Simulation summary

Formula, System, Theory, Remark, Solute segregation energy to the lowest-energy site from a substitutional site in bulk Ir (negative if bound) [eV]
O-doped Σ5 (001) twist grain boundary in fcc Ir, areal solute density 1/0.74 nm⁻², GGA-PBEsol, the same calculation in r2SCAN missed its lab check, -1.49